Task: estimate the AM05 result for an Al substitutional on Zn (Al_Zn) in Ba2ZnNAs (#11) (1/8 substitution) (remark: doubtful: it includes the strain energy of another functional's geometry).
Answer: energy of substitution -0.35 eV

Q: What does TASK give for a (100) film of CaAl2Se4 (about 7 Å thick (on the ordered crystal's own axes), with Te for the outermost Se)?
A: The E_vac − E_VBM is 6.28 eV.